the aqueous cleavage of the Y-O bond of YF2(H2O)-OY(OH)2(H2O) (a cluster model of Y2O3) by HF with H3O⁺, 3 further explicit waters, etchant at 1 mol/L, its parts already together, a path on which the metal first binds the new group; PBE0-D3(BJ)/SMD//B3LYP-D4 (remark: this method missed its lab check; includes the metal's uptake of water; the metal may hold too few waters; forms with a further bridge, which can be much lower, were left out); Gibbs free energy of the reactant complex relative to the separated reactants at 25 °C: -151.3 kJ/mol; free energy of the Y–F bond-forming transition state TS1 relative to the isolated reactants at 25 °C: -133.7 kJ/mol; relative free energy of the pre-cleavage intermediate carrying a new non-aqua ligand on the metal (25 °C, sum of isolated reactants set to zero): -182.0 kJ/mol; ΔG(isolated reactants → transition state 2) for cleavage of the Y–O bond at 25 °C: -150.2 kJ/mol; relative free energy of the product complex (PC) at 25 °C, with the sum of the isolated reactants set to zero: -158.7 kJ/mol
CCCC_ad → CCC_ad + C_ad step on the Si-terminated PtSi(011) slab (bulk cell with b < a < c); harmonic transition-state theory on optB88-vdW//rev-vdW-DF2 (remark: the same calculation in rev-vdW-DF2 missed its lab check on barriers; the surface itself rearranges); base-10 logarithm of the forward reaction rate constant in s⁻¹ at 200 °C: -18.0; base-10 logarithm of the forward reaction rate constant in s⁻¹ at 300 °C: -12.7; base-10 logarithm of the forward reaction rate constant in s⁻¹ at 400 °C: -8.9; common logarithm of the rate constant of the back reaction in s⁻¹ per site, at 300 °C and unit coverages: 7.3
WO2(OH)⁺ + OH⁻ channel in the electron-impact ion-pair dissociation of gas-phase WO2(OH)2; B2GP-PLYP-D3(BJ)//ωB97X-D3(BJ) (remark: not checked against measurements); thermodynamic energy threshold E_thr at 0 K: 12.35 eV
the gas-phase dissociative ionization e⁻ + SnMe3(OPh) → SnMe2(OPh)⁺ (rearranged) + CH3 + 2 e⁻; ωB97M-V//ωB97X-D3(BJ) (remark: not checked against measurements); thermodynamic energy threshold E_thr at 0 K: 9.47 eV
BCl2(ads) → BCl(ads) + Cl(ads) on the Rh(111) surface; optB88-vdW//rev-vdW-DF2 (remark: not checked against measurements); reaction energy at infinite separation of the adsorbed species: -0.87 eV
gas-phase dissociative electron attachment e⁻ + SiBr(OMe)3 → SiBr(OMe)2 + OCH3⁻; r2SCAN-D4//ωB97X-D3(BJ) (remark: not checked against measurements); thermodynamic energy threshold E_thr at 0 K: 3.43 eV
layered hexagonal GaN (constrained planar) with 50% of the cations replaced by Sc in complete columns along the c axis, supercell of Ga24Sc24N48, σ_ij = 0 for all components; DFT (PBEsol); unit-cell edge length a: 3.518 angstrom; lattice parameter c: 4.494 angstrom
Sc substituting for Al paired with an N vacancy at the 180° domain wall on (10-10) in wurtzite AlN, IDB* inversion domain boundary, zigzag, net defect charge +1e, x, y, z = (0.333, 0.667, 0) and (0.333, 0.667, -0.5) in the nonpolar parent phase, one defect in every 93 Å² of boundary; LDA on r2SCAN+rVV10 geometries (remark: not checked against measurements; uncorrected for its images' field, which can attract the wall); defect–wall interaction energy, with attraction counted as positive: 0.281 eV; magnitude of the defect energy difference between the two domains: 0.195 eV
amorphous InGaZnO4 (cooled at 270 K/ps), O atom (bonded to 2 Ga and 1 Zn at 1.84 to 1.99 Å), defect-free, quenched sample 2; HSE06 on r2SCAN geometries (remark: such values missed their lab check; a learned potential made the glass); nuclear quadrupole coupling constant C_Q of ¹⁷O: 5.69 MHz
unmodified copper (111), ordered monolayer of the phosphonic acid C11H26NO3P (R-PO(OH)2 → RPO3H* + ½ H2, R = 11-aminoundecyl), 5.21 molecules/nm², 2 per cell; rev-vdW-DF2; number of gauche defects in the tails: 0 per cell; average number of bonds formed with the substrate: 2.5 per molecule; mean bond length between adsorbate O and surface Cu: 2.08 angstrom
zinc-blende BP in F-43m, Si on P's site, charge -1, no free-carrier scattering; PBEsol (partly with r2SCAN force constants) + T-matrix and Boltzmann transport (remark: the same calculation in r2SCAN missed its lab check on dopants that give free carriers; the change in the bonds probably reaches beyond the atoms calculated); critical defect concentration for a 10% drop in κ_L at 300 K: 1.4e+20 cm^-3
gas-phase dipolar dissociation e⁻ + Ir(OH) → Ir⁺ + OH⁻ + e⁻; B2GP-PLYP-D3(BJ)//ωB97X-D3(BJ) (remark: not checked against measurements; a ground state's spin is unsure); thermodynamic energy threshold E_thr at 0 K: 10.38 eV
bare Ru(0001), reaction C4H9S* + H2O → BuSH + OH* at a full inhibitor layer of butanethiol (bound by BuSH → C4H9S* + ½ H2; 5.7 per nm²), 1.57 nm² cell, gas at 10 Pa; transition-state theory on r2SCAN+rVV10 (remark: this method missed its lab check on layers' densities and losses; a higher saddle may lie on the way); activation energy of the reaction from the adsorbed state, from the local Arrhenius slope at 250 °C: 1.07 eV; log10 of the prefactor of the reaction from the adsorbed state in s⁻¹ at 250 °C: 11.6; log10 of the forward rate constant from the adsorbed state (s⁻¹) at 250 °C: 1.3; log10 of the backward rate constant (s⁻¹) at 250 °C: 12.4; log10 of the reaction probability per surface collision at 250 °C: -17.6
gaseous ReO2F, name: fluorodioxorhenium; B2GP-PLYP-D3(BJ)//ωB97X-D3(BJ) (remark: not checked against measurements; spin-contaminated); vertical IP: 10.90 eV
aqueous Ge-Sn scission with OH⁻ as the etching species (Ge(OH)3-SnH3 cluster for GeSn), 3 extra explicit H2O, [etchant] = 1 M, associative pathway; PBE0-D3(BJ)/SMD//B3LYP-D4 (remark: this method missed its lab check; the change with temperature is unreliable); decadic logarithm of the Eyring–Polanyi rate per bond in s⁻¹ at 80 °C with etchant at 1 mol dm⁻³: 0.6
polar orthorhombic (Pca21) ZrO2 with Ca on 3.12% of the cation sites and Ta on 6.25% of the cation sites, stress-free, one quasi-random Zr29Ta2CaO64 cell, uniform polarization reversal with oxygen crossing the cation planes, through Pbcm; r2SCAN+rVV10 (remark: not checked against measurements); polarisation switching barrier: 129.7 meV per formula unit; E_reversed − E_initial (dopants fixed in place): 0.2 meV per formula unit; ½ΔP on switching, c-axis component: 66.5 μC cm⁻²